Calculated properties

Calculations on PbSrNb2O6 (P4/mmm) with PBE+rVV10L (remark: doubtful: it includes the strain energy of another functional's geometry) yield an enthalpy of formation of -2.51 eV/atom. Calculations on La2Ni5B2 (R-3m) with PBE yield an enthalpy of formation of -0.37 eV/atom.